## YSiTe3 [P-1]
the study of doping limits (r2SCAN+rVV10, against HSE06's band edges) results
p-type Fermi-level pinning energy above the valence-band maximum: -0.07 eV
upper limit of the Fermi level under n-type doping, measured down from the CBM: 0.05 eV
doping limit (lesser of n-type and p-type): -0.07 eV

## trigonal Mg7Ru2O9 [P-31m, #162]
the study of doping limits (r2SCAN, against HSE06's band edges) results
p-type Fermi-level pinning energy above the valence-band maximum: -3.68 eV
upper limit of the Fermi level under n-type doping, measured down from the CBM: 3.47 eV

## WSi2N4 [P63/mmc]
the study of doping limits (r2SCAN+rVV10, against HSE06's band edges) results
p-type Fermi-level pinning energy above the valence-band maximum: -1.33 eV
upper limit of the Fermi level under n-type doping, measured down from the CBM: 0.27 eV

## La2HgPdO6 [P21/c]
the study of doping limits (r2SCAN, against HSE06's band edges) results
p-type Fermi-level pinning energy above the valence-band maximum: 1.11 eV

## Cd4ZnTe2Se3 [R3m]
the study of doping limits (r2SCAN, against HSE06's band edges) results
p-type Fermi-level pinning energy above the valence-band maximum: -0.50 eV
upper limit of the Fermi level under n-type doping, measured down from the CBM: -0.65 eV

## orthorhombic barium titanium selenide (BaTiSe3) [Pnma, #62]
the study of doping limits (r2SCAN+rVV10, against HSE06's band edges) results
p-type Fermi-level pinning energy above the valence-band maximum: -0.20 eV
upper limit of the Fermi level under n-type doping, measured down from the CBM: -0.19 eV

## monoclinic Ag2HgGeTeS3 [Cm, #8]
the study of doping limits (r2SCAN+rVV10, against HSE06's band edges) results
p-type Fermi-level pinning energy above the valence-band maximum: 0.06 eV

## orthorhombic Tl3NbS4 [Fdd2, #43]
the study of doping limits (r2SCAN+rVV10, against HSE06's band edges) results
p-type Fermi-level pinning energy above the valence-band maximum: 0.43 eV
upper limit of the Fermi level under n-type doping, measured down from the CBM: 0.81 eV
doping limit (lesser of n-type and p-type): 0.43 eV

## tetragonal BaSm2WON4 [I4/mcm, #140]
the study of doping limits (r2SCAN, against HSE06's band edges) results
p-type Fermi-level pinning energy above the valence-band maximum: 1.70 eV
upper limit of the Fermi level under n-type doping, measured down from the CBM: -0.62 eV
doping limit (lesser of n-type and p-type): -0.62 eV

## tetragonal K2HgO2 [I4/mmm, #139]
the study of doping limits (r2SCAN, against HSE06's band edges) results
p-type Fermi-level pinning energy above the valence-band maximum: -0.21 eV
upper limit of the Fermi level under n-type doping, measured down from the CBM: -0.57 eV

## Li4Sr4Sb3As [Pm]
the study of doping limits (r2SCAN, against HSE06's band edges) results
p-type Fermi-level pinning energy above the valence-band maximum: -0.82 eV
upper limit of the Fermi level under n-type doping, measured down from the CBM: -0.21 eV

## β-zinc oxalate
the study of doping limits (r2SCAN, against HSE06's band edges) results
p-type Fermi-level pinning energy above the valence-band maximum: 1.52 eV
upper limit of the Fermi level under n-type doping, measured down from the CBM: 1.32 eV